First-principles data

We ran DFT-r2SCAN on Ga₅Rh₆ [Immm] and found that its reaction energy for loss of solid Ga is 1.44 eV per Ga atom.